Simulation summary

Sc4PdAg3 (space group P4/mmm), neutral Sc vacancy (8-fold site), 32-atom cell
functional: HSE06 hybrid DFT
mean density of states in a window of roughly ±0.4 eV centred on EF: 0.605 states/eV per atom

Ge4 Sn3 (space group P1̄)
functional: DFT-LDA
mean density of states in a window of roughly ±0.4 eV centred on EF: 0.078 states/eV per atom